Computed values

Se (P3121), at 4.5 GPa | PET-OMAD-S (machine-learned potential) | enthalpy relative to the C2/m structure -47.60 meV/atom
InS (F-43m), at 1.5 GPa | r2SCAN+rVV10 (remark: doubtful: it includes the strain energy of another functional's geometry) | enthalpy relative to the C2/m structure 456.1 meV/atom